First-principles data

| Formula | Space group | Case | Theory | Density of electronic states g(E) within roughly 0.4 eV on either side of the Fermi level [states/eV per atom] |
|---|---|---|---|---|
| Ti2TaWN4 | P3m1 | O substituting for N (next to 3 Ti and 3 W), 1 in 16 | MS2 | 0.379 |
| rhombohedral ordered Hf0.5Zr0.5C | No. 166 | neutral hafnium vacancy (VHf), +1% biaxial strain in the (0001) plane (cubic {111}), 32-atom supercell | DFT-PBEsol | 0.299 |
| rhombohedral Li4Au2SiSn | No. 160 | neutral gold vacancy (VAu) (11-fold site), supercell size: 32 atoms | DFT-PBEsol | 0.266 |
| trigonal Hf3Mo2WC3N3 | No. 157 | - | DFT-PBE | 0.368 |